DFT results

Mg3HgS2Se2 in Cmm2, orthorhombic; DFT (PBEsol); G_Hill 15.89 GPa; isotropic Young's modulus in the Voigt–Reuss–Hill (VRH) scheme 43.36 GPa; ν_VRH 0.364; v_L (polycrystal) 4.245 km s⁻¹; polycrystalline shear wave velocity 1.963 km s⁻¹
titanium orthosilicate (TiSiO4) in Fmmm, orthorhombic; SevenNet-0 (machine-learned potential); G_Hill 19.23 GPa; isotropic Young's modulus in the Voigt–Reuss–Hill (VRH) scheme 54.16 GPa; ν_VRH 0.408; v_L (polycrystal) 8.305 km s⁻¹; polycrystalline shear wave velocity 3.271 km s⁻¹; θ_D^el 396.6 K
Ag-Al compound Ag2Al3 in P-3m1, trigonal, -1.5% [0001] uniaxial strain; EAM (force field); elastic strain energy 1.158 meV per atom; stress along the uniaxial loading direction (positive for tension) -1.319 GPa
CsH2AsO4 in P21/m, +0.5% uniaxial strain along [100]; HSE06@PBE; calculated minimum direct band gap 5.785 eV
Ni-Cu-Al compound NiCuAl2 in P4/mmm, tetragonal, +2% (001) biaxial strain; MACE-MPA-0 (machine-learned potential); lowest zone-center optical phonon frequency (negative if imaginary) 133.0 cm^-1
SiC3O8 in C2, monoclinic; DFT (PBEsol); C-site bond length averaged over the 4 nearest neighbours 1.397 angstrom
Mn-Fe-Pd-Ni compound MnFePd3Ni3 in Pmm2, orthorhombic; vdW-DF; electronic density of states near the Fermi level (within about 0.2 eV) 0.694 states/eV per atom; spin polarisation in the vicinity of the Fermi level -44.90 %; largest local spin magnetic moment μ_spin 3.556 μ_B
γ-titanium aluminide; EAM (force field); lowest zone-center optical phonon frequency (negative if imaginary) 161.1 cm^-1
IrPbPAs in P3m1, trigonal; r2SCAN meta-GGA; calculated bandgap energy 0.00 eV
Sn2CSi5 in Cmm2, orthorhombic; DFT-LDA; mean atomic volume 19.6 Å^3/atom
SbO2 in P42/mnm; MACE-MPA-0 (machine-learned potential); ΔE (vs. C2/c phase) 156.0 meV per atom
ordered Ge0.5Si2.5N4 in I-4, tetragonal, +4.5% (100) biaxial strain; r2SCAN meta-GGA (remark: doubtful); harmonic average of the effective mass of holes over crystal directions 1.395 m₀
ZrWSn2S8 in C2/m; DFT-LDA; electronic density of states near the Fermi level (within about 0.4 eV) 0.381 states/eV per atom
tantalum tungsten oxide (TaW3O8) in Cmmm, orthorhombic; DFT (PBE); mean atomic volume 11.5 Å^3/atom
manganese rhodium gallium arsenide (Mn2Rh3Ga2As) in Pbam, orthorhombic; DFT (PBE); formation enthalpy -0.36 eV per atom
lead zinc selenide (PbZn4Se5) in I4/mmm, tetragonal; MACE-MPA-0 (machine-learned potential); formation enthalpy -0.37 eV per atom
Sb2Se in P4/nmm, tetragonal; PBE+D3(BJ) (remark: without LO-TO splitting); highest optical phonon frequency at Γ 148 cm^-1
Si2CGe in Cm, monoclinic, -1.5% (001) biaxial strain; rVV10; mean atomic volume 18.4 Å^3/atom
C14 Al2Hf in P6_3/mmc, hexagonal, -1.6% (0001) biaxial strain; r²SCAN+rVV10; calculated bandgap energy 0.00 eV
indium gallium magnesium oxide (InGaMgO4) in R3m, rhombohedral; r2SCAN meta-GGA; calculated bandgap energy 2.96 eV
3R-copper aluminum oxide; DFT (PBE); calculated bandgap energy 1.80 eV
ordered In0.5Ga0.5Te in I4/mcm, tetragonal, +3.6% (001) biaxial strain, out-of-plane dimension fixed; CHGNet 0.3.0 (machine-learned potential); elastic strain energy 6.607 meV per atom; avg. in-plane stress (+ = tension) 1.239 GPa
ordered CdS0.5Se0.5 in R3m, rhombohedral, +1% (0001) biaxial strain; Stillinger-Weber (force field); elastic strain energy 2.024 meV per atom; avg. in-plane stress (+ = tension) 1.218 GPa
Ge4TeSe3 in R3m, at 2 GPa; MS2; mean atomic volume 22.3 Å^3/atom